First-principles data

Compound	Case	Functional	Remark	Result
additional Cl atom in a-Ti42C17N41	in one cell, at the most stable site, with nearby atoms Ti 2.58, Ti 2.86, Ti 2.87, N 2.95, Ti 3.05, Ti 3.17 Å away	r²SCAN	a most stable site has a host atom moved to another place, and a lower one may have been missed; a learned potential made the glass	vibrational frequency of Cl in the fixed host (lowest of three modes) 135 cm⁻¹; vibrational frequency of Cl in the fixed host (middle of three modes) 156 cm⁻¹; vibrational frequency of Cl in the fixed host (highest of three modes) 226 cm⁻¹
TS geometry for migration of atomic chlorine into Mo(111)	1.9 Cl atoms/nm², between its most stable site on the surface and that 2.15 to 4.3 Å deep	rev-vdW-DF2	the saddle leads to a state with a displaced host atom	vibrational frequency of Cl in the fixed host (lower of two modes across the path) 329 cm⁻¹; vibrational frequency of Cl in the fixed host (higher of two modes across the path) 477 cm⁻¹